Formula  System  Method  Remark  Result
short-circuited metal-ferroelectric-metal capacitor with (001)-oriented Pca21 HfO2 and IrAl(110) electrodes  8 cation planes thick, CsCl-type IrAl strained to fit the film, abrupt single-domain model, polarization counted from cubic fluorite, polarized from bottom to top, with one O moved from the film's outermost layer into the electrode at the bottom interface, one per 79 Å², neutral cell  r2SCAN+rVV10  not checked against measurements  defect-to-bottom-electrode electron transfer (Bader, electrode atoms only) -0.57; defect-induced change in total Bader electron population of the top electrode's host atoms 0.10; Bader partial charge of the migrated O -1.52 e; z-depth of the moved O relative to the electrode's first metal plane (positive into the electrode) 2.48 Å
ferroelectric orthorhombic (Pca2_1) Hf0.5Zr0.5O2(111) sandwiched between short-circuited Ir(111) electrodes  6 cation planes thick, ordered alloy, fcc Ir strained to fit the film, abrupt single-domain model, polarization counted from cubic fluorite, polarized from bottom to top, with one O vacancy just under cation plane 3 from the bottom (by its place in the cubic fluorite), on a site that is fourfold in the bulk, one per 45 Å², neutral cell  r2SCAN+rVV10  not checked against measurements  defect-to-bottom-electrode electron transfer (Bader, electrode atoms only) 0.64; defect-induced change in total Bader electron population of the top electrode's host atoms 0.17